First-principles data

Cu3Zn2Al in Cmmm, (131) surface by r2SCAN → surface energy 1.28 J/m²
IrTiSi in Pnma by r2SCAN → bulk modulus 226 GPa